| Crystal | Space group | Case | Functional | Remark | Result | experiment |
|---|---|---|---|---|---|---|
| polar orthorhombic HfO₂ | Pca2₁, orthorhombic | titanium-magnesium pair (TiHf–MgHf), ground-state structure at each charge state q | DD-r²SCAN | the pair may not be bound; its two charges lie on unlike sites or axes; not checked against measurements | transition level above valence band (-2/-3) 4.55 eV; pressure coefficient of the transition level's height above the valence band (-2/-3) 29 meV/GPa; pressure coefficient of the transition level's depth below the conduction band (-2/-3) -18 meV/GPa | - |
| wurtzite AlN | P63mc | C on N's site next to a vacancy of Al, net spin 0 μB at charge 0 and 1 μB at charge -1, in a metastable form at charge -1 | HISS | it has rearranged away from the named sites; one charge is never the lowest (negative U); the same atoms are lower as another defect; this method missed its lab check | transition level above valence band (0/-1) 4.54 eV; transition level below conduction band (0/-1) 2.08 eV | - |
| bixbyite La₂O₃ | - | chlorine interstitial (Clᵢ) | G0W0 from r²SCAN + r²SCAN relaxation energies | a lower state may be missing; r2SCAN misplaces the host's 4f levels; the host's gap may be too narrow; the guest may have taken a host atom's site; not converged with the cell's size; not checked against measurements | transition level above valence band (+1/-1) 1.26 eV | - |
| an adatom of C on free-standing monolayer 2H-MoS2 | - | - | dielectric-dependent range-separated hybrid r²SCAN | at one charge the adatom has sunk in, nearly as a split interstitial; the same atoms are lower as another defect; such values missed their lab check | transition level above valence band (+1/0) 1.07 eV; transition level below conduction band (+1/0) 1.69 eV; transition level relative to the vacuum level (+1/0) -5.59 eV | - |
| rhombohedral AlLaO₃ | - | substitutional cobalt impurity at the aluminum site (CoAl) | G0W0 from r²SCAN + r²SCAN relaxation energies | less sure for a partly filled d or f shell; r2SCAN misplaces the host's 4f levels; the host's gap may be too narrow; not converged with the cell's size; not checked against measurements | transition level above valence band (+1/0) 1.39 eV | - |
| monoclinic Al₇BN₈ | Cm, monoclinic | substitutional iron impurity at the aluminum site (FeAl), alloy with ordered site occupancy, 4b crystallographic site with 4 adjacent nitrogen atoms, 1.90 Å away on average | HSE | less sure for a partly filled d or f shell; a charge may not be stable; the carriers may be the host's own; the host's gap may be too narrow; this method missed its lab check | transition level above valence band (-1/-2) 4.75 eV; transition level below conduction band (-1/-2) 0.30 eV | - |
| cubic C | Fd-3m, cubic | hydrogen-magnesium pair (Hᵢ–Mg_C), ground-state structure at each charge state q | HSE | - | transition level above valence band (0/-1) 2.04 eV; pressure coefficient of the transition level's height above the valence band (0/-1) 1 meV/GPa; pressure coefficient of the transition level's depth below the conduction band (0/-1) 4 meV/GPa | - |
| ZB AsGa | - | tin-nitrogen pair (SnGa–NAs), ground-state structure at each charge state q | HSE | - | transition level above valence band (0/-1) 1.10 eV; pressure coefficient of the transition level's height above the valence band (0/-1) 26 meV/GPa; pressure coefficient of the transition level's depth below the conduction band (0/-1) 92 meV/GPa | - |
| MgZnO2 | Pmc21 | interstitial Ag, an ordered alloy | HSE | a lower state may be missing; less sure for a partly filled d or f shell; the host's gap may be too narrow; this method missed its lab check | transition level above valence band (+2/+1) 0.34 eV; transition level below conduction band (+2/+1) 3.53 eV | - |
| ferroelectric LiNbO3 | R3c | K on Nb's site | r²SCAN with HSE06 band edges | the host's gap is unsure; the carriers probably lie mostly on the host's atoms | transition level above valence band (+4/+2) 1.42 eV; transition level below conduction band (+4/+2) 3.61 eV; transition level above valence band (+2/0) 1.70 eV; transition level below conduction band (+2/0) 3.33 eV; transition level above valence band (0/-2) 1.93 eV; transition level below conduction band (0/-2) 3.10 eV | - |
| hexagonal CdSe | - | substitutional platinum impurity at the cadmium site (PtCd) | DD-RSH-CAM | spin-orbit coupling matters here, and is left out; less sure for a partly filled d or f shell | transition level above valence band (+1/0) 0.72 eV; transition level below conduction band (+1/0) 1.39 eV; transition level above valence band (0/-1) 1.73 eV; transition level below conduction band (0/-1) 0.37 eV | - |
| cristobalite-like GeSe₂ | I-42d, tetragonal | substitutional bismuth impurity at the selenium site (BiSe) | DD-RSH-CAM | spin-orbit coupling matters here, and is left out; a charge may not be stable; this method missed its lab check | transition level above valence band (+3/+1) 0.22 eV; transition level below conduction band (+3/+1) 2.63 eV | - |
| HfZrO4 | Pc | interstitial N, net spin 0 μB at charge +1 and 1 μB at charge 0 | HSE | - | transition level above valence band (+1/0) 2.26 eV; transition level below conduction band (+1/0) 3.36 eV | - |
| zinc-blende CdTe | - | substitutional arsenic impurity at the cadmium site (AsCd) | DD-RSH-CAM | spin-orbit coupling matters here, and is left out; a lower state may be missing | transition level above valence band (+1/0) 1.43 eV; transition level below conduction band (+1/0) 0.53 eV; transition level above valence band (0/-1) 1.75 eV; transition level below conduction band (0/-1) 0.21 eV | CdTe (F-43m): defect level above the valence band 90 meV (polycrystal, for As, acceptor, low-temperature photoluminescence) |
| Co atom inserted into amorphous TeO₂ | - | averaged over the lowest-energy site in each cell | DD-PBE0 on r²SCAN geometries | not checked against measurements; a learned potential made the glass; charge or spin leaves the guest in some cells; an electronic state is unsure | transition level above valence band (0/-1) 3.34 eV | - |
| rhombohedral BaTiO3 | R3m | Y on Ti's site | r²SCAN with HSE06 band edges | less sure for a partly filled d or f shell; the host's gap is unsure; the carriers probably lie mostly on the host's atoms; this method missed its lab check | transition level above valence band (+1/-1) 0.51 eV; transition level below conduction band (+1/-1) 3.45 eV | - |